Simulation summary

At the r2SCAN+SOC level, the (1 1 0) facet of SnPd5 (Cmme, #67) (slab thickness = 9.1 Å) shows an electronic density of states near the Fermi level (within about 0.2 eV) of 0.696 states/eV per atom. At the HISS level, the (1 0 0) facet of Ag2SrGeSi (I4mm, #107) (slab thickness = 4.4 Å) shows an electronic density of states near the Fermi level (within about 0.2 eV) of 0.468 states/eV per atom. According to BEEF-vdW, the (1 0 0) facet of Sc3SiN (P4/mbm, #127) (slab thickness = 12.1 Å) has an electronic density of states near the Fermi level (within about 0.2 eV) of 0.969 states/eV per atom. According to BEEF-vdW, the (1 1 0) facet of AgNiPt4 (P4/mmm, #123) (slab thickness = 7.8 Å) has an electronic density of states near the Fermi level (within about 0.2 eV) of 1.333 states/eV per atom, a spin polarization near E_F of -28.28 % and a maximum atom-resolved spin moment of 0.793 Bohr magnetons. At the DFT (PBEsol) level, the (100) surface of TaGeSb (P4/nmm) (5.6 Å film) shows an electronic density of states near the Fermi level (within about 0.2 eV) of 0.851 states/eV per atom. At the DFT (PBEsol) level, Rh2BaGe2 (I4/mmm, #139) shows an electronic density of states near the Fermi level (within about 0.2 eV) of 0.291 states/eV per atom. At the DFT (r2SCAN) level, the (0 1 0) facet of Ni2Pt3Co (C2/m, #12) (slab thickness = 8.0 Å) shows an electronic density of states near the Fermi level (within about 0.2 eV) of 0.805 states/eV per atom, a spin polarization near E_F of -69.45 % and a maximum atom-resolved spin moment of 2.205 Bohr magnetons. At the DFT (r2SCAN) level, the (0001) facet of Mo2WV2 (R-3m, #166) (slab thickness = 4.4 Å) shows an electronic density of states near the Fermi level (within about 0.2 eV) of 1.056 states/eV per atom. According to DFT-LDA, the (1 1 0) facet of Ag3Zr2 (I4/mmm, #139) (slab thickness = 4.7 Å) has an electronic density of states near the Fermi level (within about 0.2 eV) of 0.861 states/eV per atom. At the WC level, the (100) surface of BaAg2In2 (P4/nmm) (4.8 Å film) shows an electronic density of states near the Fermi level (within about 0.2 eV) of 0.645 states/eV per atom. At the DFT (r2SCAN) level, the (1 0 0) facet of SnAgBa (P4/nmm, #129) (slab thickness = 9.7 Å) shows an electronic density of states near the Fermi level (within about 0.2 eV) of 0.687 states/eV per atom. According to DFT (PBEsol), the (110) surface of Sn (Pa-3) (4.2 Å film) has an electronic density of states near the Fermi level (within about 0.2 eV) of 0.641 states/eV per atom. At the SCAN+rVV10 level, La2CaO2 (I4/mmm, #139) shows an electronic density of states near the Fermi level (within about 0.2 eV) of 0.819 states/eV per atom. At the hybrid DFT (HSE06) level, a slab model of the (100) surface of PtCo2Rh (approximately 7 Å thick) shows an electronic density of states near the Fermi level (within about 0.2 eV) of 0.341 states/eV per atom, a spin polarization near E_F of -9.74 % and a maximum atom-resolved spin moment of 2.457 Bohr magnetons. According to DFT-LDA, the (1 0 0) facet of Hf3Si (I4/mmm, #139) (slab thickness = 4.1 Å) has an electronic density of states near the Fermi level (within about 0.2 eV) of 1.211 states/eV per atom. According to DFT (r2SCAN), VNiGe (P21/m) has an electronic density of states near the Fermi level (within about 0.2 eV) of 0.564 states/eV per atom. According to hybrid DFT (HSE06), a (100) film of Hf3Al2 (about 11 Å thick, with Sn for the outermost Al) has an electronic density of states near the Fermi level (within about 0.2 eV) of 0.556 states/eV per atom. According to DFT (PBEsol), the (10-11) facet of Zn6Mg6Ca (P6/mmm, #191) (slab thickness = 4.2 Å) has an electronic density of states near the Fermi level (within about 0.2 eV) of 0.546 states/eV per atom. According to DFT (r2SCAN), the (1 0 0) facet of Zn2Ni4La (I4/mmm, #139) (slab thickness = 9.3 Å) has an electronic density of states near the Fermi level (within about 0.2 eV) of 0.678 states/eV per atom. At the DFT (PBEsol) level, VAu2BaSe4 (I222, #23) shows an electronic density of states near the Fermi level (within about 0.2 eV) of 0.452 states/eV per atom, a spin polarization near E_F of 96.43 % and a maximum atom-resolved spin moment of 1.081 Bohr magnetons. According to DFT (PBEsol), a slab model of the (110) surface of Ni2PtFe3 (~7 Å thick, indexed on the ordered crystal's axes, outermost Fe replaced by Mn) has an electronic density of states near the Fermi level (within about 0.2 eV) of 0.887 states/eV per atom, a spin polarization near E_F of -38.57 % and a maximum atom-resolved spin moment of 3.805 Bohr magnetons. According to HISS+SOC, the (1 0 0) facet of CuAgLa2 (Pmn2_1, #31) (slab thickness = 4.7 Å) has an electronic density of states near the Fermi level (within about 0.2 eV) of 0.857 states/eV per atom. At the MVS level, the (11-20) facet of GaPtBa2 (R3m, #160) (slab thickness = 9.0 Å) shows an electronic density of states near the Fermi level (within about 0.2 eV) of 0.733 states/eV per atom. At the DFT (PBEsol) level, a (001) film of HfZr2Rh3 (about 15 Å thick (on the ordered crystal's own axes), with Ir for the outermost Rh) shows an electronic density of states near the Fermi level (within about 0.2 eV) of 0.489 states/eV per atom. At the DFT (PBEsol) level, Ta5Mo (C2/m) shows an electronic density of states near the Fermi level (within about 0.2 eV) of 1.113 states/eV per atom, a G_VRH of 69.09 GPa, a Hill Young's modulus E_H of 187.4 GPa, a ν (Hill average) of 0.356, a polycrystalline longitudinal sound velocity of 4.382 km/s and an aggregate shear-wave velocity V_S of 2.072 km/s. According to DFT (PBEsol), a slab model of the (11-20) surface of CuPtNb (approximately 9 Å thick) has an electronic density of states near the Fermi level (within about 0.2 eV) of 0.900 states/eV per atom. At the TASK level, the (1 0 0) facet of GaAu5Sr (I-4m2, #119) (slab thickness = 3.6 Å) (remark: doubtful) shows an electronic density of states near the Fermi level (within about 0.2 eV) of 0.193 states/eV per atom. At the MS-B86bl level, the (11-20) facet of PdPtSi4 (R-3m, #166) (slab thickness = 8.2 Å) shows an electronic density of states near the Fermi level (within about 0.2 eV) of 0.215 states/eV per atom. According to TASK, MoNb4 (I4/m, #87) has an electronic density of states near the Fermi level (within about 0.2 eV) of 1.059 states/eV per atom. According to r2SCAN+D3(BJ), L12 Rh3Ta (Pm-3m, #221) has an electronic density of states near the Fermi level (within about 0.2 eV) of 0.478 states/eV per atom and an average v_F of 5.684 10⁵ m/s. At the HISS level, the (10-10) facet of Al2Fe3Si (P6_3/mmc, #194) (slab thickness = 8.3 Å) shows an electronic density of states near the Fermi level (within about 0.2 eV) of 0.234 states/eV per atom, a spin polarization near E_F of 4.69 % and a maximum atom-resolved spin moment of 2.800 Bohr magnetons. At the DFT (PBEsol) level, the (11-20) facet of La2Cu2GeSn (P-6m2, #187) (slab thickness = 6.6 Å) shows an electronic density of states near the Fermi level (within about 0.2 eV) of 0.928 states/eV per atom.